According to RPBE on rev-vdW-DF2 geometries, single Cs atom on S-deficient freestanding monolayer 1H-TaS2, one S atom removed from the top surface (remark: the same calculation in r2SCAN+rVV10 missed its lab check; a site away from the opening is lower) has a binding energy at the most stable site, relative to the free atom (positive = bound) of 2.86 eV and a most favorable site energy, adatom on the perfect sheet as reference of 0.27 eV.

According to r2SCAN+rVV10, one Sn atom on free-standing graphene with a six-atom hole (one ring) whose 6 rim atoms each carry one F (remark: this method missed its lab check; a lower state that displaces an atom of the sheet isn't counted) has a binding energy at the most stable site, relative to the free atom (positive = bound) of 0.47 eV, a most favorable site energy measured from bulk tin of 2.92 eV and a most favorable site energy, adatom on the perfect sheet as reference of 0.00 eV.

According to PBEsol on rescaled r2SCAN geometries, the Ti_Mo-H_i pair in Mo [Im-3m] (108-site cell, d_pair = 1.83 Å, 2 host neighbors in common, CN(H–Mo) = 3) (remark: not checked against measurements) has an E_bind (> 0 attractive, < 0 repulsive) of 0.224 eV.

At the r2SCAN+rVV10 level, single Mo atom on freestanding 1H-MoTe2 monolayer with an Te divacancy formed by removing the top and bottom Te atoms of one column (remark: this method missed its lab check) shows a binding energy at the most stable site, relative to the free atom (positive = bound) of 4.34 eV, a most favorable site energy measured from bulk molybdenum of 1.65 eV and a most favorable site energy, adatom on the perfect sheet as reference of -3.30 eV.

According to HSE06+rVV10 on r2SCAN+rVV10 geometries, single Ir adatom on a free-standing pristine InSe monolayer (remark: the same calculation in r2SCAN+rVV10 missed its lab check) has a binding energy at the most stable site, relative to the free atom (positive = bound) of 5.65 eV and an energy at the penetration transition state, referenced to the free atom of -3.36 eV.

According to RPBE on r2SCAN+rVV10 geometries, single Pd atom on suspended h-BN monolayer with a tetravacancy centred on one N whose 6 edge atoms are substituted by O (remark: the same calculation in r2SCAN+rVV10 missed its lab check; a site away from the opening is lower) has a binding energy at the most stable site, relative to the free atom (positive = bound) of -0.28 eV and a most favorable site energy, adatom on the perfect sheet as reference of 0.75 eV.

According to HSE06+rVV10 on r2SCAN+rVV10 geometries, one Sn atom on free-standing monolayer h-BN with a divacancy (remark: the same calculation in r2SCAN+rVV10 missed its lab check) has a binding energy at the most stable site, relative to the free atom (positive = bound) of 7.05 eV, an energy at the penetration transition state, referenced to the free atom of -5.92 eV, a most favorable site energy, adatom on the perfect sheet as reference of -6.52 eV and a transition-state energy for passing through the sheet, relative to an adatom on the pristine sheet of -5.38 eV.

At the DFT (r2SCAN) level, the Mg_Cu-H_i pair in Cu [Fm-3m] (108-site cell, d_pair = 3.09 Å, 3 host neighbors in common, CN(H–Cu) = 6) (remark: not checked against measurements) shows an E_bind (> 0 attractive, < 0 repulsive) of 0.009 eV.

According to HSE06+rVV10 on r2SCAN+rVV10 geometries, one Y atom on free-standing monolayer h-BN with a four-atom hole (one N and its three neighbours) whose 6 rim atoms are replaced by O (remark: the same calculation in r2SCAN+rVV10 missed its lab check) has a binding energy at the most stable site, relative to the free atom (positive = bound) of 1.77 eV, an energy at the penetration transition state, referenced to the free atom of -1.49 eV, a most favorable site energy, adatom on the perfect sheet as reference of -1.24 eV and a transition-state energy for passing through the sheet, relative to an adatom on the pristine sheet of -0.96 eV.

According to r2SCAN+rVV10, one Mo atom on free-standing monolayer 1H-MoS2 with a vacancy of one Mo and all its six S neighbours (remark: this method missed its lab check; the empty opening is metastable) has a binding energy at the most stable site, relative to the free atom (positive = bound) of 6.50 eV, an energy at the penetration transition state, referenced to the free atom of -5.95 eV, a most favorable site energy measured from bulk molybdenum of -0.51 eV, a ΔETS for passing through the sheet (ref. bulk Mo) of 0.04 eV, a most favorable site energy, adatom on the perfect sheet as reference of -5.32 eV and a transition-state energy for passing through the sheet, relative to an adatom on the pristine sheet of -4.77 eV.

At the HSE06+rVV10 on r2SCAN+rVV10 geometries level, isolated Sn atom on free-standing monolayer 1H-MoS2 containing a tilt grain boundary of misorientation angle 21.8° made of 5- and 7-membered rings with Mo-Mo homoelemental bonds (remark: the same calculation in r2SCAN+rVV10 missed its lab check) shows a binding energy at the most stable site, relative to the free atom (positive = bound) of 3.98 eV, an energy at the penetration transition state, referenced to the free atom of -1.46 eV, a most favorable site energy, adatom on the perfect sheet as reference of -2.83 eV and a transition-state energy for passing through the sheet, relative to an adatom on the pristine sheet of -0.30 eV.

At the r2SCAN+rVV10 level, single hafnium adatom on suspended monolayer PtS2 (1T polytype) without defects (remark: this method missed its lab check) shows a binding energy at the most stable site, relative to the free atom (positive = bound) of 8.40 eV, an energy at the penetration transition state, referenced to the free atom of -5.37 eV, a most favorable site energy measured from bulk hafnium of -1.72 eV and a ΔETS for passing through the sheet (ref. bulk Hf) of 1.32 eV.

According to rev-vdW-DF2 on r2SCAN+rVV10 geometries, free-standing monolayer h-BN with a four-atom hole (one N and its three neighbours) whose 6 rim atoms each carry one H, plus one adsorbed Li atom (remark: the same calculation in r2SCAN+rVV10 missed its lab check) has a binding energy at the most stable site, relative to the free atom (positive = bound) of 0.33 eV, an energy at the penetration transition state, referenced to the free atom of 0.16 eV, a most favorable site energy, adatom on the perfect sheet as reference of -0.16 eV and a transition-state energy for passing through the sheet, relative to an adatom on the pristine sheet of 0.34 eV.

According to rev-vdW-DF2 on r2SCAN+rVV10 geometries, one Ni atom on suspended graphene bearing a triple-vacancy defect (remark: the same calculation in r2SCAN+rVV10 missed its lab check) has a binding energy at the most stable site, relative to the free atom (positive = bound) of 6.78 eV and a most favorable site energy, adatom on the perfect sheet as reference of -5.27 eV.

At the r2SCAN+rVV10 level, single Fe atom on free-standing graphene with a C monovacancy (remark: this method missed its lab check) shows a binding energy at the most stable site, relative to the free atom (positive = bound) of 6.63 eV, a most favorable site energy measured from bulk iron of -1.74 eV and a most favorable site energy, adatom on the perfect sheet as reference of -5.96 eV.

At the HSE06+rVV10 on r2SCAN+rVV10 geometries level, a lone iridium (Ir) atom on free-standing monolayer h-BN with a six-atom vacancy cluster forming one ring (remark: the same calculation in r2SCAN+rVV10 missed its lab check) shows a binding energy at the most stable site, relative to the free atom (positive = bound) of 6.93 eV and a most favorable site energy, adatom on the perfect sheet as reference of -6.03 eV.

According to r2SCAN+rVV10, a single Cu atom on unsupported pristine trigonal-prismatic (1H) monolayer WSe2 at 2% equibiaxial tensile strain (remark: this method missed its lab check) has a binding energy at the most stable site, relative to the free atom (positive = bound) of 1.37 eV, an energy at the penetration transition state, referenced to the free atom of 0.09 eV, a most favorable site energy measured from bulk copper of 2.77 eV and a ΔETS for passing through the sheet (ref. bulk Cu) of 4.23 eV.

According to r2SCAN+rVV10 on rev-vdW-DF2 geometries, one Sr atom on free-standing pristine monolayer 1H-TaS2 (remark: this method missed its lab check; noisy, as this method makes the sheet falsely magnetic) has a binding energy at the most stable site, relative to the free atom (positive = bound) of 5.00 eV and an energy at the penetration transition state, referenced to the free atom of 1.80 eV.

According to rev-vdW-DF2 on r2SCAN+rVV10 geometries, one Ti atom on free-standing monolayer 1H-WS2 with a vacancy of one W and three of its S neighbours (cut from the upper face) (remark: the same calculation in r2SCAN+rVV10 missed its lab check) has a binding energy at the most stable site, relative to the free atom (positive = bound) of 7.36 eV, an energy at the penetration transition state, referenced to the free atom of -7.35 eV, a most favorable site energy, adatom on the perfect sheet as reference of -5.19 eV and a transition-state energy for passing through the sheet, relative to an adatom on the pristine sheet of -5.19 eV.

At the r2SCAN+rVV10 level, one Pt atom on free-standing monolayer 1H-MoS2 with two S vacancies, one in each face and as close as they can be (remark: this method missed its lab check) shows a binding energy at the most stable site, relative to the free atom (positive = bound) of 5.50 eV, an energy at the penetration transition state, referenced to the free atom of -2.79 eV, a most favorable site energy measured from bulk platinum of 0.61 eV, a ΔETS for passing through the sheet (ref. bulk Pt) of 3.32 eV, a most favorable site energy, adatom on the perfect sheet as reference of -2.38 eV and a transition-state energy for passing through the sheet, relative to an adatom on the pristine sheet of 0.32 eV.

At the rev-vdW-DF2 level, isolated Fe atom on a suspended pristine 1H-NbS2 monolayer (remark: the same calculation in r2SCAN+rVV10 missed its lab check) shows a binding energy at the most stable site, relative to the free atom (positive = bound) of 4.71 eV, an energy at the penetration transition state, referenced to the free atom of -2.39 eV, a most favorable site energy measured from bulk iron of 0.32 eV and a ΔETS for passing through the sheet (ref. bulk Fe) of 2.64 eV.

According to HSE06+rVV10 on r2SCAN+rVV10 geometries, one Au atom on free-standing monolayer 1H-WSe2 with one W vacancy (remark: the same calculation in r2SCAN+rVV10 missed its lab check) has a binding energy at the most stable site, relative to the free atom (positive = bound) of 4.14 eV, an energy at the penetration transition state, referenced to the free atom of -3.85 eV, a most favorable site energy, adatom on the perfect sheet as reference of -3.33 eV and a transition-state energy for passing through the sheet, relative to an adatom on the pristine sheet of -3.04 eV.

At the RPBE on r2SCAN+rVV10 geometries level, single antimony adatom on suspended monolayer SnS2 (1T polytype) without defects (remark: the same calculation in r2SCAN+rVV10 missed its lab check; may not be converged) shows a binding energy at the most stable site, relative to the free atom (positive = bound) of 0.51 eV and an energy at the penetration transition state, referenced to the free atom of 1.99 eV.

At the HSE06+rVV10 on r2SCAN+rVV10 geometries level, one indium atom on a free-standing, defect-free hexagonal BN monolayer (remark: the same calculation in r2SCAN+rVV10 missed its lab check) shows a binding energy at the most stable site, relative to the free atom (positive = bound) of 0.30 eV and an energy at the penetration transition state, referenced to the free atom of 8.98 eV.

At the RPBE on r2SCAN+rVV10 geometries level, single Zr atom on free-standing ML 1H-MoS2 with an in-plane S divacancy, both vacancies in the top face at adjacent sites (remark: the same calculation in r2SCAN+rVV10 missed its lab check) shows a binding energy at the most stable site, relative to the free atom (positive = bound) of 6.15 eV, an energy at the penetration transition state, referenced to the free atom of -1.91 eV, a most favorable site energy, adatom on the perfect sheet as reference of -3.63 eV and a transition-state energy for passing through the sheet, relative to an adatom on the pristine sheet of 0.61 eV.

At the r2SCAN+rVV10 level, one Fe atom on suspended single-layer 1T-HfS2 with a closest-spaced pair of V_S, one per face (remark: this method missed its lab check) shows a binding energy at the most stable site, relative to the free atom (positive = bound) of 4.24 eV, an energy at the penetration transition state, referenced to the free atom of -2.27 eV, a most favorable site energy measured from bulk iron of 0.65 eV, a ΔETS for passing through the sheet (ref. bulk Fe) of 2.62 eV, a most favorable site energy, adatom on the perfect sheet as reference of -0.63 eV and a transition-state energy for passing through the sheet, relative to an adatom on the pristine sheet of 1.34 eV.

According to r2SCAN+rVV10, one Rh atom on freestanding single-layer graphene hosting a DV(555-777) defect (remark: this method missed its lab check) has a binding energy at the most stable site, relative to the free atom (positive = bound) of 2.84 eV, an energy at the penetration transition state, referenced to the free atom of 0.50 eV, a most favorable site energy measured from bulk rhodium of 2.95 eV, a ΔETS for passing through the sheet (ref. bulk Rh) of 6.29 eV, a most favorable site energy, adatom on the perfect sheet as reference of -1.45 eV and a transition-state energy for passing through the sheet, relative to an adatom on the pristine sheet of 1.89 eV.

According to rev-vdW-DF2 on r2SCAN+rVV10 geometries, isolated Al atom on free-standing monolayer 1H-MoS2 stretched biaxially by 6%, with two closest-spaced S vacancies on opposite faces (remark: the same calculation in r2SCAN+rVV10 missed its lab check) has a binding energy at the most stable site, relative to the free atom (positive = bound) of 4.03 eV, an energy at the penetration transition state, referenced to the free atom of -2.88 eV, a most favorable site energy, adatom on the perfect sheet as reference of -1.72 eV and a transition-state energy for passing through the sheet, relative to an adatom on the pristine sheet of -0.57 eV.

According to HSE06+rVV10 on r2SCAN+rVV10 geometries, one Ru atom on free-standing nanoporous graphene with a F-terminated one-ring pore (6 C atoms removed, 6 rim atoms each bonded to one F) (remark: the same calculation in r2SCAN+rVV10 missed its lab check; a lower state that displaces an atom of the sheet isn't counted; a site away from the opening is lower) has a binding energy at the most stable site, relative to the free atom (positive = bound) of 1.37 eV and a most favorable site energy, adatom on the perfect sheet as reference of -0.01 eV.

At the HSE06+rVV10 on r2SCAN+rVV10 geometries level, one Mo atom on free-standing graphene with a six-atom hole (one ring) whose 6 rim atoms are replaced by N (remark: the same calculation in r2SCAN+rVV10 missed its lab check) shows a binding energy at the most stable site, relative to the free atom (positive = bound) of 4.95 eV and a most favorable site energy, adatom on the perfect sheet as reference of -4.68 eV.

At the r2SCAN+rVV10 level, single Cu atom on freestanding 1H-WS2 monolayer with an S divacancy formed by removing the top and bottom S atoms of one column (remark: this method missed its lab check) shows a binding energy at the most stable site, relative to the free atom (positive = bound) of 2.93 eV, an energy at the penetration transition state, referenced to the free atom of 0.50 eV, a most favorable site energy measured from bulk copper of 1.21 eV, a ΔETS for passing through the sheet (ref. bulk Cu) of 4.64 eV, a most favorable site energy, adatom on the perfect sheet as reference of -1.48 eV and a transition-state energy for passing through the sheet, relative to an adatom on the pristine sheet of 1.95 eV.

According to r2SCAN+rVV10, isolated calcium atom on a free-standing hexagonal BN monolayer with a single nitrogen vacancy (remark: this method missed its lab check) has a binding energy at the most stable site, relative to the free atom (positive = bound) of 1.45 eV, an energy at the penetration transition state, referenced to the free atom of 2.07 eV, a most favorable site energy measured from bulk calcium of 0.79 eV, a ΔETS for passing through the sheet (ref. bulk Ca) of 4.30 eV, a most favorable site energy, adatom on the perfect sheet as reference of -1.26 eV and a transition-state energy for passing through the sheet, relative to an adatom on the pristine sheet of 2.26 eV.